DFT results

| compound | space group | system | method | result |
|---|---|---|---|---|
| ordered Cs0.5Rb0.5VH3 | P-6m2 | - | r²SCAN+rVV10 | mass density 3.29 g/cm^3; energy above the lowest-energy combination of other phases -29 meV atom⁻¹; atomisation energy per atom 2.90 eV atom⁻¹ |
| Mn3SBr2Cl3 | P1 | - | r²SCAN+rVV10 | mass density 3.69 g/cm^3; energy above the lowest-energy combination of other phases 94 meV atom⁻¹; atomisation energy per atom 3.54 eV atom⁻¹ |
| Ni4SiP3 | Pm | spin-restricted | DFT (r2SCAN) | mass density 6.03 g/cm^3; atomisation energy per atom 4.60 eV atom⁻¹; DOS at EF 0.338 per eV per atom |
| FeAlF5 | C2/c | - | r²SCAN+U | mass density 3.62 g/cm^3; energy above the lowest-energy combination of other phases 14 meV atom⁻¹ |
| Mn2FeP | I-4 | - | DFT (r2SCAN) | mass density 6.63 g/cm^3; energy above the lowest-energy combination of other phases 89 meV atom⁻¹; atomisation energy per atom 3.95 eV atom⁻¹; DOS at EF 0.58 per eV per atom |
| Ba6Mn2PdTe3O18 | P-3m1 | - | r²SCAN+U | mass density 6.54 g/cm^3; energy above the lowest-energy combination of other phases 44 meV atom⁻¹ |
| ScGeSe3 | R-3 | - | r²SCAN+rVV10 | mass density 4.74 g/cm^3; energy above the lowest-energy combination of other phases 12 meV atom⁻¹; atomisation energy per atom 4.39 eV atom⁻¹ |
| CaNi5Si3 | P4/mmm | - | DFT (r2SCAN) | mass density 5.93 g/cm^3; energy above the lowest-energy combination of other phases 40 meV atom⁻¹; atomisation energy per atom 4.93 eV atom⁻¹; DOS at EF 0.48 per eV per atom |
| K2LiNbO4 | I-4 | - | DFT (r2SCAN) | mass density 3.10 g/cm^3; energy above the lowest-energy combination of other phases 26 meV atom⁻¹; atomisation energy per atom 5.08 eV atom⁻¹ |
| Cs4AgAu3 | P4/mmm | - | DFT (r2SCAN) | mass density 6.38 g/cm^3; atomisation energy per atom 2.23 eV atom⁻¹ |
| Hf2ReTc3 | R-3m | - | DFT (r2SCAN) | mass density 13.78 g/cm^3; energy above the lowest-energy combination of other phases 36 meV atom⁻¹; atomisation energy per atom 6.88 eV atom⁻¹; DOS at EF 1.05 per eV per atom |
| CaCo2B2 | I4/mmm | - | DFT (r2SCAN) | mass density 4.82 g/cm^3; atomisation energy per atom 5.13 eV atom⁻¹; DOS at EF 0.158 per eV per atom |
| KCaBO3 | C2/c | - | DFT (r2SCAN) | mass density 2.85 g/cm^3; energy above the lowest-energy combination of other phases -12 meV atom⁻¹; atomisation energy per atom 5.71 eV atom⁻¹ |
| BaBeSiO4 | F-43m | - | DFT (r2SCAN) | mass density 3.94 g/cm^3; energy above the lowest-energy combination of other phases 43 meV atom⁻¹; atomisation energy per atom 6.27 eV atom⁻¹ |
| TlLuSn2S4 | R3m | spin-restricted | r²SCAN+rVV10 | mass density 6.18 g/cm^3; atomisation energy per atom 4.31 eV atom⁻¹ |
| Mn5PtSn2 | P4/mmm | - | DFT (PBE) | mass density 9.74 g/cm^3; energy above the lowest-energy combination of other phases 179 meV atom⁻¹; atomisation energy per atom 3.92 eV atom⁻¹; DOS at EF 0.53 per eV per atom |